{"formula": "addition channel of the gas-phase MoO2F2 + HCHO reaction leading to Mo(HCOO)(OH)F2", "xc": "CCSD(T)//ωB97X-D3(BJ)", "remark": "not checked against measurements; its basis overbinds saddles with such heavy atoms, so the barrier is probably too low", "H(TS) − H(separated reactants) at 298 K for triplet step 2 of 2 [kJ mol⁻¹]": 293.2}
{"formula": "gas-phase formation of MoOCl3I and AlClI2 from MoOCl4 and AlI3 via ligand exchange", "xc": "PW6B95-D3(BJ)//ωB97X-D3(BJ)", "remark": "not checked against measurements; the saddle lies below the separated products; part of the path wasn't followed, so the barrier may be higher", "relative enthalpy ΔH of the singlet TS at 298 K (separated reactants as zero) [kJ mol⁻¹]": -50.1}
{"formula": "the gas-phase ligand exchange Mo(CH2CHCH2)Cp(CO)2 + BH3 → MoHCp(CO)2 + BH2CH2CHCH2", "xc": "r²SCAN-D4//ωB97X-D3(BJ)", "remark": "not checked against measurements", "singlet TS enthalpy at 298 K with respect to the isolated reactants (step 1 of 2) [kJ mol⁻¹]": 34.7}
{"formula": "gas-phase ligand exchange Ru(C2H5)Cp(CO)2 + AlCl3 → Ru(C2H5)Cl(CO)2 + AlCpCl2", "xc": "PBE0-D3(BJ)//ωB97X-D3(BJ)", "remark": "not checked against measurements", "singlet TS enthalpy at 298 K with respect to the isolated reactants (step 1 of 2) [kJ mol⁻¹]": 35.8}
{"formula": "oxidative addition RhCl3(g) + SiH4(g) → RhH(SiH3)Cl3(g)", "xc": "ωB97M-V//ωB97X-D3(BJ)", "remark": "this method missed its lab check on activation energies; a ground state's spin is unsure", "singlet TS enthalpy at 298 K with respect to the isolated reactants (step 2 of 2) [kJ mol⁻¹]": -45.2}
{"formula": "the gas-phase ligand exchange TaI5 + AlH3 → TaHI4 + AlH2I", "xc": "PW6B95-D3(BJ)//ωB97X-D3(BJ)", "remark": "not checked against measurements", "singlet TS enthalpy at 298 K with respect to the isolated reactants (step 2 of 2) [kJ mol⁻¹]": -113.8}
{"formula": "the gas-phase protolysis Ru(dmpd)2 + HCl → Ru(dmpd)Cl + Hdmpd", "case": "Hdmpd: 2,4-dimethyl-1,3-pentadiene, dmpd: 2,4-dimethylpentadienyl", "xc": "ωB97M-V//ωB97X-D3(BJ)", "remark": "this method missed its lab check on activation energies", "singlet TS enthalpy at 298 K with respect to the isolated reactants (step 2 of 2) [kJ mol⁻¹]": 43.2}
{"formula": "the gas-phase ligand exchange MoF6 + AlI3 → MoF5I + AlFI2", "xc": "PW6B95-D3(BJ)//ωB97X-D3(BJ) (ωB97X-V for some structures)", "remark": "not checked against measurements", "singlet TS enthalpy at 298 K with respect to the isolated reactants (step 2 of 2) [kJ mol⁻¹]": -14.3}
{"formula": "gas-phase protolysis Ru(EtCp)(dmpd) + HI → Ru(EtCp)I + Hdmpd", "case": "Hdmpd: 2,4-dimethyl-1,3-pentadiene, dmpd: 2,4-dimethylpentadienyl", "xc": "r²SCAN-D4//ωB97X-D3(BJ)", "remark": "the same calculation in ωB97M-V missed its lab check on activation energies; a far lower saddle may exist", "singlet TS enthalpy at 298 K with respect to the isolated reactants (step 2 of 2) [kJ mol⁻¹]": 5.4}
{"formula": "addition channel of the gas-phase MoO2Br2 + HCHO reaction leading to Mo(HCOO)(OH)Br2", "xc": "CCSD(T)//ωB97X-D3(BJ)", "remark": "not checked against measurements; its basis overbinds saddles with such heavy atoms, so the barrier is probably too low", "singlet TS enthalpy at 298 K with respect to the isolated reactants (step 2 of 2) [kJ mol⁻¹]": 198.6}
{"formula": "gas-phase ligand exchange Mo(CH2CHCH2)Cp(CO)2 + Zn(C2H5)2 → Mo(C2H5)Cp(CO)2 + Zn(CH2CHCH2)(C2H5)", "xc": "ωB97M-V//ωB97X-D3(BJ)", "remark": "not checked against measurements", "singlet TS enthalpy at 298 K with respect to the isolated reactants (step 1 of 2) [kJ mol⁻¹]": 116.0}
{"formula": "gas-phase silylation Rh(C2H4)2(acac) + SiH4 → Rh(C2H4)2(SiH3) + Hacac", "case": "Hacac: acetylacetone (enol), acac: acetylacetonate", "xc": "r²SCAN-D4//ωB97X-D3(BJ)", "remark": "not checked against measurements", "singlet TS enthalpy at 298 K with respect to the isolated reactants (step 2 of 2) [kJ mol⁻¹]": 89.8}
{"formula": "silylation channel of the gas-phase Ir(CH2CHCH2)(CO)3 + Si2H6 reaction leading to Ir(SiH3)(CO)3 + SiH3CH2CHCH2", "xc": "ωB97M-V//ωB97X-D3(BJ)", "remark": "not checked against measurements; DFT didn't confirm the whole path; part of the path wasn't followed, so the barrier may be higher", "singlet TS enthalpy at 298 K with respect to the isolated reactants (step 2 of 2) [kJ mol⁻¹]": 56.2}
{"formula": "gas-phase ligand exchange Cu(Me-amd) + SiH3N(CH3)2 → Cu(N(CH3)2) + SiH3N(C(CH3)(NCH3))(CH3)", "case": "Me-amd: N,N'-dimethylacetamidinate", "xc": "ωB97M-V//ωB97X-D3(BJ)", "remark": "not checked against measurements", "singlet TS enthalpy at 298 K with respect to the isolated reactants (step 1 of 2) [kJ mol⁻¹]": -78.3}
{"formula": "gas-phase conversion of WCl5 to W(NH2NH)Cl4 via protonolysis by N2H4 with release of HCl", "xc": "PBE0-D3(BJ)//ωB97X-D3(BJ)", "remark": "the same calculation in ωB97M-V missed its lab check on activation energies; a lower saddle may exist; a far lower saddle may exist; strong spin-orbit coupling is left out", "transition-state enthalpy at 298 K (relative to the separated reactants, doublet path, step 1 of 2) [kJ/mol]": -43.7}
{"formula": "gas-phase oxidative addition RhCp + Si2H6 → Rh(SiH3)2Cp", "xc": "PW6B95-D3(BJ)//ωB97X-D3(BJ)", "remark": "the same calculation in ωB97M-V missed its lab check on activation energies", "H(TS) − H(separated reactants) at 298 K for triplet step 2 of 2 [kJ mol⁻¹]": -138.9}
{"formula": "gas-phase ligand exchange Mo(CH2CHCH2)Cp(CO)2 + AlCl3 → Mo(CH2CHCH2)Cl(CO)2 + AlCpCl2", "xc": "r²SCAN-D4//ωB97X-D3(BJ)", "remark": "not checked against measurements", "singlet TS enthalpy at 298 K with respect to the isolated reactants (step 1 of 2) [kJ mol⁻¹]": 24.5}
{"formula": "the gas-phase insertion Al(CH3)2Cl + SiH2 → Al(SiH2Cl)(CH3)2", "xc": "PBE0-D3(BJ)//ωB97X-D3(BJ)", "remark": "the same calculation in ωB97M-V missed its lab check on activation energies", "singlet TS enthalpy at 298 K with respect to the isolated reactants (step 2 of 2) [kJ mol⁻¹]": -164.5}
{"formula": "gas-phase conversion of NbCl5 to Nb(NH2NH)Cl4 via protonolysis by N2H4 with release of HCl", "xc": "PW6B95-D3(BJ)//ωB97X-D3(BJ)", "remark": "the same calculation in ωB97M-V missed its lab check on activation energies", "singlet TS enthalpy at 298 K with respect to the isolated reactants (step 2 of 2) [kJ mol⁻¹]": -22.8}
{"formula": "gas-phase formation of Ti(C2H5)Cl3 and Al(C2H5)2Cl from TiCl4 and Al(C2H5)3 via ligand exchange", "xc": "r²SCAN-D4//ωB97X-D3(BJ)", "remark": "not checked against measurements", "singlet TS enthalpy at 298 K with respect to the isolated reactants (step 2 of 2) [kJ mol⁻¹]": -19.8}
{"formula": "gas-phase oxidative addition of SiH2Cl2 to Rh(acac) to give Rh(SiH2Cl)(acac)Cl", "case": "acac: acetylacetonate", "xc": "PW6B95-D3(BJ)//ωB97X-D3(BJ)", "remark": "the same calculation in ωB97M-V missed its lab check on activation energies; a ground state's spin is unsure", "singlet TS enthalpy at 298 K with respect to the isolated reactants (step 2 of 2) [kJ mol⁻¹]": -154.6}
{"formula": "O-atom transfer CuCl(g) + N2O(g) → CuOCl(g) + N2(g)", "xc": "ωB97M-V//ωB97X-D3(BJ)", "remark": "this method missed its lab check on activation energies", "H(TS) − H(separated reactants) at 298 K for triplet step 2 of 2 [kJ mol⁻¹]": 139.3}
{"formula": "gas-phase ligand exchange WH2Cp2 + Zn(C2H5)2 → WH(C2H5)Cp2 + ZnH(C2H5)", "xc": "r²SCAN-D4//ωB97X-D3(BJ)", "remark": "not checked against measurements; part of the path wasn't followed, so the barrier may be higher", "relative enthalpy ΔH of the singlet TS at 298 K (separated reactants as zero) [kJ mol⁻¹]": 109.7}
{"formula": "gas-phase ligand exchange Ir(MeCp)(chd) + Al(CH3)3 → Ir(CH3)(chd) + Al(MeCp)(CH3)2", "case": "chd: 1,3-cyclohexadiene", "xc": "PW6B95-D3(BJ)//ωB97X-D3(BJ)", "remark": "not checked against measurements", "singlet TS enthalpy at 298 K with respect to the isolated reactants (step 1 of 2) [kJ mol⁻¹]": 73.3}
{"formula": "abstraction reaction RhCl(CO)2 + H → Rh(CO)2 + HCl in the gas phase", "xc": "PBE0-D3(BJ)//ωB97X-D3(BJ)", "remark": "the same calculation in ωB97M-V missed its lab check on activation energies; the saddle lies below the separated products; part of the path wasn't followed, so the barrier may be higher", "transition-state enthalpy at 298 K (relative to the separated reactants, doublet path) [kJ/mol]": -110.3}
{"formula": "the gas-phase oxidative addition Mo(CH2CHCH2)Cp(CO) + Si2H6 → Mo(CH2CHCH2)(SiH3)2Cp(CO)", "xc": "ωB97M-V//ωB97X-D3(BJ)", "remark": "this method missed its lab check on activation energies; part of the path wasn't followed, so the barrier may be higher", "singlet TS enthalpy at 298 K with respect to the isolated reactants (step 2 of 2) [kJ mol⁻¹]": -126.9}
{"formula": "O-atom transfer VOCl3(g) + CO(g) → VCl3(g) + CO2(g)", "xc": "PBE0-D3(BJ)//ωB97X-D3(BJ)", "remark": "the same calculation in ωB97M-V missed its lab check on activation energies; spin-contaminated; part of the path wasn't followed, so the barrier may be higher", "relative enthalpy ΔH of the singlet TS at 298 K (separated reactants as zero) [kJ mol⁻¹]": 121.7}
{"formula": "gas-phase ligand exchange MoH2Cp2 + AlCl3 → MoH2CpCl + AlCpCl2", "xc": "ωB97M-V//ωB97X-D3(BJ)", "remark": "not checked against measurements", "singlet TS enthalpy at 298 K with respect to the isolated reactants (step 1 of 2) [kJ mol⁻¹]": 49.3}
{"formula": "gas-phase ligand exchange between Rh(CH2CHCH2)3 and SiH3N(CH3)2 to give Rh(CH2CHCH2)2(N(CH3)2) and SiH3CH2CHCH2", "xc": "PW6B95-D3(BJ)//ωB97X-D3(BJ)", "remark": "not checked against measurements", "singlet TS enthalpy at 298 K with respect to the isolated reactants (step 1 of 2) [kJ mol⁻¹]": 109.3}
{"formula": "homogeneous gas reaction PtF6 + CH3 → PtF5 + CH3F (abstraction route)", "xc": "r²SCAN-D4//ωB97X-D3(BJ)", "remark": "the same calculation in ωB97M-V missed its lab check on activation energies; spin-contaminated; part of the path wasn't followed, so the barrier may be higher; strong spin-orbit coupling is left out", "transition-state enthalpy at 298 K (relative to the separated reactants, doublet path) [kJ/mol]": 1.2}
{"formula": "the gas-phase addition WOF4 + BH3 → WH(BH2O)F4", "xc": "r²SCAN-D4//ωB97X-D3(BJ)", "remark": "not checked against measurements", "singlet TS enthalpy at 298 K with respect to the isolated reactants (step 2 of 2) [kJ mol⁻¹]": -10.6}
{"formula": "gas-phase ligand exchange IrCp(CO)2 + AlH3 → IrH(CO)2 + AlH2Cp", "xc": "PW6B95-D3(BJ)//ωB97X-D3(BJ)", "remark": "not checked against measurements; one step's saddle wasn't found in DFT", "singlet TS enthalpy at 298 K with respect to the isolated reactants (step 1 of 2) [kJ mol⁻¹]": 31.5}